DFT results

According to r2SCAN meta-GGA, the H_i–N_C center in cubic diamond (carbon) (spin state with total moment 1 μB for defect charge +1 and 0 μB for defect charge 0) has a ΔQ (+1/0) of 0.59 amu^½ Å and a largest atomic displacement between the +1 and 0 charge states of 0.12 Å.
According to HSE06 hybrid DFT, a Si atom (bonded to 1 H at 1.42 Å and 3 N at 1.75 to 1.78 Å; bonded to the added H; 5.7 Å into the amorphous Si3N4 from the interface at the metal face (0001) of Al0.25Ga0.75N) at interstitial H (charge -1; 5.4 Å into the amorphous Si3N4 from the interface at the N face (000-1) of Al0.25Ga0.75N) in a stack of polar-oriented Al0.25Ga0.75N with Si3N4 overlayers (remark: one small model of the interface; includes a wider rearrangement of the stack) has a silicon partial atomic charge (IAO scheme, ground state) of 1.25 e.